Simulation summary

Formula  Symmetry  Case  Method  a [Å]  b-axis lattice constant [Å]  Cell length c [Å]  Mass per unit volume [g cm⁻³]  Mean nearest-neighbor separation [Å]  Shortest Ni–X distance (X in the first shell) [Å]
NiPt3Te4  Fmmm, no. 69  (001)-plane biaxial strain: +2%  r²SCAN  7.911  8.068  13.22  9.085  2.557  2.521